Simulation summary

crystal & space group & system & functional & distance from Cr to Ge (the 4 nearest Ge) [Å] & stretching force constant between Cr and Ge (the 4 nearest Ge) [eV/Å²] & distance from Cr to Ge (the 5th to 10th nearest Ge) [Å] & stretching force constant between Cr and Ge (the 5th to 10th nearest Ge) [eV/Å²] \\
\hline
diamond-cubic Ge & Fd-3m & interstitial Cr, charge +1, 5 unpaired electrons & HSE06 & 2.58 & 3.9 & 2.87 & 1.2 \\